DFT results

With r²SCAN+rVV10, we obtain for a surface Si atom (bonded to 2 Si and 4 Ti, and to Si of the adsorbate; 0.1 Å below the adsorbate-free surface's top heavy atom; one of 2 alike) beside reacted SiBr4 (split into Br2Si (on Si and Ti) and 2 × Br (on Ti)) on clean (001)-oriented C54 TiSi₂ surface (0.64 nm⁻² coverage) (remark: the thin slab distorts; the surface is metastable, as it has a lower form; other products may be lower) a silicon–silicon bond length of 2.46 Å, a d_min(Si–Ti) of 2.53 Å, a maximum bond distance r_max(Si–Ti) of 3.00 Å and a d(Si_surf–Si_ads) of 2.24 Å.